Calculated properties

Within PET-MAD-S 1.6+D3(BJ) (machine-learned potential), Fr3HBrCl (space group C2/m) is found to have a mean atomic volume of 40 Å³/atom.